When amorphous Fe71Hf14Co9Si6 (at.%) is calculated with r2SCAN meta-GGA (remark: a learned potential made the glass), the mass density is 9.077 g/cc, the average atomic coordination is 12.6, the mean nearest-neighbour bond distance is 2.659 angstrom and the formation energy per atom is -0.0212 eV per atom.
When amorphous Si38H35N27 (2.098 g/cc) is calculated with r2SCAN meta-GGA (remark: a learned potential made the glass), the static dielectric constant is 6.99.
When amorphous Hf0.7Al0.3O1.084N0.51 is calculated with r2SCAN with HSE06's shift (remark: a learned potential made the glass), the theoretical optical band gap (Tauc) is 3.62 eV and the real part of the refractive index at 633 nm is 2.235.
We ran r2SCAN with HSE06's shift on amorphous (La2O3)0.316(HfO2)0.461(TiO2)0.224 (remark: a learned potential made the glass) and found that its theoretical optical band gap (Tauc) is 4.83 eV and its real part of the refractive index at 633 nm is 2.080.
We ran r2SCAN+rVV10 on amorphous (ZrO2)0.647(Al2O3)0.098(HfO2)0.197(Y2O3)0.058 (remark: a learned potential made the glass) and found that its mass density is 5.886 g/cc, its modulus of elasticity is 140 GPa, its avg. CN of cations is 6.17, its mean nearest-neighbour bond distance is 2.104 angstrom and its formation energy per atom is -3.63 eV per atom.
We ran r2SCAN with HSE06's shift on amorphous (SnO2)0.559(GeO2)0.28(In2O3)0.075(ZnO)0.086 (remark: a learned potential made the glass) and found that its theoretical optical band gap (Tauc) is 2.60 eV and its real part of the refractive index at 633 nm is 1.979.
When amorphous (HfO2)0.62(SiO2)0.38 is calculated with r2SCAN meta-GGA (remark: a learned potential made the glass), the static dielectric constant is 12.5.
When amorphous Ge21Si9Te47.6Se22.4 (at.%) is calculated with r2SCAN+D3 (remark: a learned potential made the glass), the formation energy per atom is -0.0561 eV per atom.
When amorphous (La2O3)0.376(Al2O3)0.224(HfO2)0.4 is calculated with r2SCAN with HSE06's shift (remark: a learned potential made the glass), the theoretical optical band gap (Tauc) is 5.52 eV and the real part of the refractive index at 633 nm is 1.967.
When amorphous Si26Te74 (at.%) is calculated with r2SCAN+rVV10 (remark: a learned potential made the glass), the mass density is 4.705 g/cc, the modulus of elasticity is 17.8 GPa, the average atomic coordination is 2.55, the mean nearest-neighbour bond distance is 2.589 angstrom and the formation energy per atom is 0.0378 eV per atom.
When amorphous (SiO2)0.82(CaO)0.18 is calculated with r2SCAN with HSE06's shift (remark: a learned potential made the glass), the theoretical optical band gap (Tauc) is 6.97 eV and the real part of the refractive index at 633 nm is 1.523.
When amorphous Zr61Si39 oxide is calculated with r2SCAN+rVV10 (remark: a learned potential made the glass), the mass density is 4.211 g/cc, the modulus of elasticity is 103 GPa, the avg. CN of cations is 5.42, the mean nearest-neighbour bond distance is 1.986 angstrom and the formation energy per atom is -3.35 eV per atom.
When amorphous Si30Te34S36 (at.%) is calculated with r2SCAN meta-GGA (remark: a learned potential made the glass), the static dielectric constant is 7.20.
When amorphous (HfO2)0.541(SrO)0.378(Al2O3)0.081 is calculated with r2SCAN meta-GGA (remark: a learned potential made the glass), the static dielectric constant is 14.7.
We ran r2SCAN+rVV10 on amorphous As50Te26Se24 (at.%) (remark: a learned potential made the glass) and found that its mass density is 4.924 g/cc, its modulus of elasticity is 18.7 GPa, its average atomic coordination is 2.51, its mean nearest-neighbour bond distance is 2.536 angstrom and its formation energy per atom is 0.0597 eV per atom.
When amorphous (SnO2)0.768(Al2O3)0.13(ZnO)0.102 is calculated with r2SCAN+rVV10 (remark: a learned potential made the glass), the mass density is 5.997 g/cc, the modulus of elasticity is 137 GPa, the avg. CN of cations is 5.60, the mean nearest-neighbour bond distance is 2.017 angstrom and the formation energy per atom is -2.03 eV per atom.